Calculated properties

* orthorhombic SrGa2Te4 (Cccm): r2SCAN+rVV10 highest phonon frequency 240 cm-1, mean phonon frequency 116 cm-1, Debye temperature of the mean phonon frequency 223 K, widest phonon gap 27 cm-1, zero point energy 21.6 meV/atom, isochoric specific heat at 298 K 0.229 J/(g K)